DFT results

rev-vdW-DF2 run on reaction Ru(dmbd)(CO)2* → Ru(dmbd)(CO)* + CO* on Ru(10-15), dmbd: 2,3-dimethylbutadiene (remark: this method missed its lab check; a bond is so stretched that an adsorbate may be little more than its pieces; the barrier may be far too high, as the path may not begin at the reactant's lowest pose; the path may not begin at the reactant's pose) finished: forward barrier E_a,fwd, referenced to the adsorbed reactant = 0.48 eV
RPBE//rev-vdW-DF2 run on CH3C(O)2CHC(CH3)O* → CH3C(O)2CHC(CH2)O* + H* on Mo(110) finished: forward barrier E_a,fwd, referenced to the adsorbed reactant = 0.54 eV